Calculated properties

Crystal	Symmetry	Functional	Result
SrFe2I8	C2/m	r2SCAN+U+rVV10	energy of formation -0.68 eV/atom
Sc2GaSi	Amm2	r2SCAN	electrons per atom (filled shells, Sc 3d) 1.8; band centre from the Fermi level (filled shells, Sc 3d) -1.59 eV; electrons per atom (filled shells, Ga 4s) 1.2; band centre from the Fermi level (filled shells, Ga 4s) -6.66 eV; electrons per atom (filled shells, Ga 4p) 2.6; band centre from the Fermi level (filled shells, Ga 4p) -2.62 eV
C9H14F6N3P	P-1	HSE06	calculated least direct gap 5.78 eV; calculated band gap with spin-orbit coupling 5.76 eV
FrCl4F	C2/m	r2SCAN+rVV10	energy of formation -1.07 eV/atom